Relaxed structures from a DFT study of the etch step ClF3(g) → ClF2 (on 1 Al and 1 O) + F (on 1 Al) (ClF3 breaking its Cl-F bond) on bare amorphous Al2O3

They can include metastable forms, forms that only their symmetry keeps from distorting, and reference structures, such as a clean host or a free molecule. Many lattices were held, and may come from another functional. Learned potentials proposed many of the starting structures, and made any amorphous part.

A slab (36 Al, 1 Cl, 3 F, 6 H and 57 O atoms), relaxed in r2SCAN+rVV10 with the first 52 atoms held:
103
Lattice="10.3634 0 0 -0.0736 10.699 0 0 0 27.5" pbc="T T F"
H 0.559 4.656 6
H 9.607 0.713 6.199
H 5.632 10.403 6.731
O 0.467 5.129 6.829
O 9.748 10.666 6.761
H 9.216 6.821 7.071
O 5.081 10.394 7.52
H 5.85 3.325 7.611
H 1.074 0.032 7.696
O 8.667 6.339 7.703
O 9.895 2.857 7.856
O 7.309 9.059 7.923
O 7.394 1.112 8.008
O 5.21 2.731 8.013
O 2.407 3.369 8.13
Al 9.449 4.684 8.081
Al 1.776 5.05 8.104
O 2.843 6.349 8.106
Al 8.641 10.293 8.097
O 1.708 0.529 8.281
Al 1.059 2.227 8.485
Al 5.694 1.061 8.626
O 7.882 4.029 8.639
O 9.609 8.793 8.656
Al 8.473 2.212 8.85
Al 5.698 9.097 8.78
Al 8.071 7.672 8.858
O 3.776 9.044 9.201
Al 3.864 3.176 9.336
O 0.419 4.942 9.326
O 9.387 0.712 9.424
Al 3.141 7.388 9.432
O 4.031 1.361 9.509
O 6.329 7.542 9.528
Al 2.936 10.63 9.5
O 5.972 10.427 9.972
Al 6.879 4.149 10.114
O 0.801 2.328 10.245
O 5.134 4.168 10.174
Al 10.305 8.272 10.16
O 1.593 7.613 10.329
O 9.011 7.104 10.36
O 7.605 2.534 10.503
O 2.728 4.054 10.619
Al 0.226 0.58 10.739
O 4.096 6.629 10.674
Al 0.954 4.024 10.781
O 1.936 10.629 10.955
O 7.274 5.504 11.122
Al 5.875 6.843 11.183
O 9.971 9.604 11.252
Al 4.009 4.947 11.604
Al 5.902 10.105 11.672
Al 8.946 6.053 11.805
Al 8.111 1.829 11.991
O 10.148 4.635 12.018
Al 1.829 7.172 12.047
O 6.308 8.387 12.137
O 9.788 1.37 12.18
O 7.256 0.371 12.478
O 0.102 7.337 12.493
O 4.411 10.528 12.527
O 2.457 5.626 12.617
O 5.207 5.949 12.638
O 4.57 3.457 12.659
Al 2.534 10.354 12.691
O 2.551 8.511 12.917
Al 10.109 9.017 12.934
O 2.353 1.484 13.207
O 7.605 2.811 13.404
Al 0.608 1.379 13.521
O 8.523 5.869 13.564
O 0.776 10.316 13.551
Al 3.507 2.617 13.811
Al 5.922 3.224 13.784
Al 6.931 8.32 13.803
O 8.557 9.053 13.786
Al 9.908 4.681 13.916
Al 7.8 10.623 14.135
O 0.025 2.895 14.187
Al 4.873 0.032 14.3
Al 2.41 5.371 14.379
Al 5.114 6.054 14.353
O 5.019 1.79 14.478
O 6.289 9.834 14.586
Al 2.724 8.376 14.732
O 2.996 3.862 14.841
O 6.04 4.605 14.847
Al 8.758 2.643 14.863
O 0.743 5.589 14.856
O 3.542 6.703 14.886
O 6.473 7.057 14.851
O 3.435 9.934 14.915
O 8.667 0.983 15.176
Al 7.58 5.584 15.159
O 8.744 4.263 15.417
O 1.229 8.171 15.515
O 8.932 7.066 16.04
Al 0.431 6.812 16.101
F 7.191 5.729 16.975
Cl 8.228 7.328 17.454
F 0.611 6.271 17.653
F 9.095 8.707 17.816

A slab (36 Al, 1 Cl, 3 F, 6 H and 57 O atoms), relaxed in r2SCAN+rVV10 with the first 52 atoms held:
103
Lattice="10.3634 0 0 -0.0736 10.699 0 0 0 27.5" pbc="T T F"
H 0.559 4.656 6
H 9.607 0.713 6.199
H 5.632 10.403 6.731
O 0.467 5.129 6.829
O 9.748 10.666 6.761
H 9.216 6.821 7.071
O 5.081 10.394 7.52
H 5.85 3.325 7.611
H 1.074 0.032 7.696
O 8.667 6.339 7.703
O 9.895 2.857 7.856
O 7.309 9.059 7.923
O 7.394 1.112 8.008
O 5.21 2.731 8.013
O 2.407 3.369 8.13
Al 9.449 4.684 8.081
Al 1.776 5.05 8.104
O 2.843 6.349 8.106
Al 8.641 10.293 8.097
O 1.708 0.529 8.281
Al 1.059 2.227 8.485
Al 5.694 1.061 8.626
O 7.882 4.029 8.639
O 9.609 8.793 8.656
Al 8.473 2.212 8.85
Al 5.698 9.097 8.78
Al 8.071 7.672 8.858
O 3.776 9.044 9.201
Al 3.864 3.176 9.336
O 0.419 4.942 9.326
O 9.387 0.712 9.424
Al 3.141 7.388 9.432
O 4.031 1.361 9.509
O 6.329 7.542 9.528
Al 2.936 10.63 9.5
O 5.972 10.427 9.972
Al 6.879 4.149 10.114
O 0.801 2.328 10.245
O 5.134 4.168 10.174
Al 10.305 8.272 10.16
O 1.593 7.613 10.329
O 9.011 7.104 10.36
O 7.605 2.534 10.503
O 2.728 4.054 10.619
Al 0.226 0.58 10.739
O 4.096 6.629 10.674
Al 0.954 4.024 10.781
O 1.936 10.629 10.955
O 7.274 5.504 11.122
Al 5.875 6.843 11.183
O 9.971 9.604 11.252
Al 4.009 4.947 11.604
Al 5.896 10.11 11.675
Al 8.961 6.048 11.786
Al 8.101 1.827 11.992
O 10.148 4.618 12.014
Al 1.833 7.173 12.041
O 6.293 8.391 12.141
O 9.783 1.382 12.174
O 7.262 0.362 12.475
O 0.104 7.33 12.476
O 4.407 10.548 12.533
O 2.455 5.629 12.622
O 5.202 5.957 12.649
O 4.58 3.471 12.674
Al 2.533 10.37 12.681
O 2.559 8.525 12.884
Al 10.12 9.007 12.95
O 2.35 1.508 13.202
O 7.589 2.802 13.408
Al 0.606 1.388 13.508
O 8.539 5.857 13.529
O 0.78 10.334 13.53
Al 3.506 2.634 13.816
Al 5.92 3.248 13.819
Al 6.907 8.333 13.811
O 8.55 9.037 13.791
Al 9.902 4.65 13.902
Al 7.797 10.614 14.135
O 0.005 2.885 14.2
Al 4.852 0.041 14.311
Al 2.391 5.386 14.388
Al 5.096 6.067 14.366
O 5.006 1.802 14.498
O 6.273 9.846 14.582
Al 2.669 8.389 14.697
O 3.013 3.888 14.846
Al 8.735 2.622 14.867
O 6.06 4.642 14.883
O 0.721 5.557 14.858
O 3.511 6.731 14.891
O 6.464 7.066 14.862
O 3.404 9.935 14.912
Al 7.641 5.652 15.092
O 8.665 0.964 15.183
O 1.079 8.186 15.303
O 8.684 4.234 15.419
Al 0.24 6.873 15.955
O 8.812 6.737 16.148
F 7.076 5.687 17.308
F 0.569 6.542 17.589
Cl 8.634 6.056 17.855
F 8.13 5.378 19.362

A slab (36 Al, 1 Cl, 3 F, 6 H and 57 O atoms), relaxed in r2SCAN+rVV10 with the first 52 atoms held:
103
Lattice="10.3634 0 0 -0.0736 10.699 0 0 0 27.5" pbc="T T F"
H 0.559 4.656 6
H 9.607 0.713 6.199
H 5.632 10.403 6.731
O 0.467 5.129 6.829
O 9.748 10.666 6.761
H 9.216 6.821 7.071
O 5.081 10.394 7.52
H 5.85 3.325 7.611
H 1.074 0.032 7.696
O 8.667 6.339 7.703
O 9.895 2.857 7.856
O 7.309 9.059 7.923
O 7.394 1.112 8.008
O 5.21 2.731 8.013
O 2.407 3.369 8.13
Al 9.449 4.684 8.081
Al 1.776 5.05 8.104
O 2.843 6.349 8.106
Al 8.641 10.293 8.097
O 1.708 0.529 8.281
Al 1.059 2.227 8.485
Al 5.694 1.061 8.626
O 7.882 4.029 8.639
O 9.609 8.793 8.656
Al 8.473 2.212 8.85
Al 5.698 9.097 8.78
Al 8.071 7.672 8.858
O 3.776 9.044 9.201
Al 3.864 3.176 9.336
O 0.419 4.942 9.326
O 9.387 0.712 9.424
Al 3.141 7.388 9.432
O 4.031 1.361 9.509
O 6.329 7.542 9.528
Al 2.936 10.63 9.5
O 5.972 10.427 9.972
Al 6.879 4.149 10.114
O 0.801 2.328 10.245
O 5.134 4.168 10.174
Al 10.305 8.272 10.16
O 1.593 7.613 10.329
O 9.011 7.104 10.36
O 7.605 2.534 10.503
O 2.728 4.054 10.619
Al 0.226 0.58 10.739
O 4.096 6.629 10.674
Al 0.954 4.024 10.781
O 1.936 10.629 10.955
O 7.274 5.504 11.122
Al 5.875 6.843 11.183
O 9.971 9.604 11.252
Al 4.009 4.947 11.604
Al 5.841 10.147 11.685
Al 8.967 6.033 11.756
Al 8.098 1.861 12.02
O 10.159 4.624 11.975
Al 1.841 7.181 12.049
O 9.775 1.395 12.155
O 6.228 8.413 12.151
O 7.236 0.381 12.469
O 0.092 7.293 12.47
O 2.452 5.628 12.627
O 4.356 10.549 12.59
O 4.533 3.461 12.723
O 5.208 5.962 12.652
Al 2.448 10.392 12.698
O 2.545 8.516 12.935
Al 10.086 8.967 12.922
O 2.179 1.48 13.321
O 7.55 2.819 13.448
O 8.567 5.747 13.509
O 0.761 10.238 13.529
Al 0.354 1.283 13.696
Al 3.399 2.602 13.823
Al 9.985 4.629 13.808
Al 6.843 8.371 13.812
O 8.512 8.966 13.753
Al 5.854 3.152 13.92
Al 7.858 10.602 14.076
O 10.237 2.96 14.265
Al 4.827 0.02 14.379
Al 2.385 5.372 14.392
Al 5.053 6.066 14.362
O 4.872 1.77 14.532
O 6.32 9.901 14.613
O 9.168 0.866 14.748
O 0.704 5.566 14.831
O 6.486 7.044 14.842
Al 2.634 8.382 14.753
O 2.963 3.872 14.871
O 6.004 4.638 14.885
Al 7.551 5.579 14.913
O 3.491 6.713 14.912
Al 8.593 2.555 15.014
O 3.469 9.843 15.055
O 1.074 8.159 15.446
O 8.606 4.294 15.614
F 7.251 2.076 15.957
Al 0.384 6.768 16.095
O 8.848 6.535 16.367
Cl 8.666 5.24 17.361
F 0.906 6.206 17.564
F 8.661 6.169 18.768

A slab (36 Al, 1 Cl, 3 F, 6 H and 57 O atoms), relaxed in r2SCAN+rVV10 with the first 52 atoms held:
103
Lattice="10.3634 0 0 -0.0736 10.699 0 0 0 27.5" pbc="T T F"
H 0.559 4.656 6
H 9.607 0.713 6.199
H 5.632 10.403 6.731
O 0.467 5.129 6.829
O 9.748 10.666 6.761
H 9.216 6.821 7.071
O 5.081 10.394 7.52
H 5.85 3.325 7.611
H 1.074 0.032 7.696
O 8.667 6.339 7.703
O 9.895 2.857 7.856
O 7.309 9.059 7.923
O 7.394 1.112 8.008
O 5.21 2.731 8.013
O 2.407 3.369 8.13
Al 9.449 4.684 8.081
Al 1.776 5.05 8.104
O 2.843 6.349 8.106
Al 8.641 10.293 8.097
O 1.708 0.529 8.281
Al 1.059 2.227 8.485
Al 5.694 1.061 8.626
O 7.882 4.029 8.639
O 9.609 8.793 8.656
Al 8.473 2.212 8.85
Al 5.698 9.097 8.78
Al 8.071 7.672 8.858
O 3.776 9.044 9.201
Al 3.864 3.176 9.336
O 0.419 4.942 9.326
O 9.387 0.712 9.424
Al 3.141 7.388 9.432
O 4.031 1.361 9.509
O 6.329 7.542 9.528
Al 2.936 10.63 9.5
O 5.972 10.427 9.972
Al 6.879 4.149 10.114
O 0.801 2.328 10.245
O 5.134 4.168 10.174
Al 10.305 8.272 10.16
O 1.593 7.613 10.329
O 9.011 7.104 10.36
O 7.605 2.534 10.503
O 2.728 4.054 10.619
Al 0.226 0.58 10.739
O 4.096 6.629 10.674
Al 0.954 4.024 10.781
O 1.936 10.629 10.955
O 7.274 5.504 11.122
Al 5.875 6.843 11.183
O 9.971 9.604 11.252
Al 4.009 4.947 11.604
Al 5.889 10.104 11.678
Al 8.928 6.032 11.762
Al 8.147 1.822 11.982
O 10.134 4.65 11.969
Al 1.854 7.183 12.057
O 9.808 1.312 12.246
O 6.318 8.391 12.15
O 7.266 0.367 12.44
O 0.131 7.361 12.539
O 2.459 5.623 12.617
O 5.209 5.952 12.643
O 4.407 10.52 12.56
O 4.577 3.483 12.701
Al 2.527 10.348 12.667
O 2.604 8.499 12.94
Al 10.099 9.041 12.905
O 2.381 1.467 13.18
O 7.569 2.753 13.42
O 8.524 5.859 13.493
O 0.82 10.26 13.525
Al 0.676 1.348 13.7
Al 3.501 2.611 13.82
Al 9.883 4.661 13.846
Al 6.921 8.349 13.835
O 8.569 9.081 13.804
Al 5.917 3.261 13.852
O 10.31 2.936 14.083
Al 7.787 10.653 14.085
Al 4.846 0.033 14.342
Al 2.391 5.363 14.384
Al 5.12 6.059 14.364
O 5.007 1.799 14.516
O 6.299 9.881 14.582
Al 8.734 2.672 14.833
O 2.941 3.84 14.849
O 0.705 5.592 14.786
Al 2.717 8.357 14.762
O 6.088 4.657 14.913
O 3.523 6.68 14.905
O 6.438 7.09 14.865
O 3.477 9.875 15.025
Al 7.713 5.744 15.145
O 8.645 0.986 15.213
O 8.685 4.257 15.416
F 1.048 1.206 15.529
O 1.187 8.16 15.55
Al -0.009 6.984 15.585
O 8.768 6.833 16.075
Cl 10.211 0.077 16.599
F 9.072 9.843 17.47
F 1.052 10.319 17.485
